r²SCAN+rVV10 with HSE06 band edges gives cubic NaF(100) grown on cubic TmNiSb(100) (remark: 4f levels left out) a valence offset (film less substrate) of -6.92 eV and a conduction offset (film less substrate) of 1.53 eV.

r²SCAN+rVV10 with HSE06 band edges predicts that orthorhombic Ba3GeO(010) grown on rhombohedral BaSnF6(10-10) has a valence offset (film less substrate) of 7.78 eV and a conduction offset (film less substrate) of 0.611 eV.

r²SCAN+rVV10 with HSE06 band edges predicts that tetragonal InGaAs2(100) [zincblende (110)] grown on orthorhombic OsSb2(010), fit 2 has a valence offset (film less substrate) of 0.453 eV and a conduction offset (film less substrate) of 0.127 eV.

r²SCAN+rVV10 with HSE06 band edges predicts that R-3m Bi2Te3(0001) on R-3m SmSI(0001) (remark: 4f levels left out) has a valence offset (film less substrate) of 1.25 eV and a conduction offset (film less substrate) of -1.66 eV.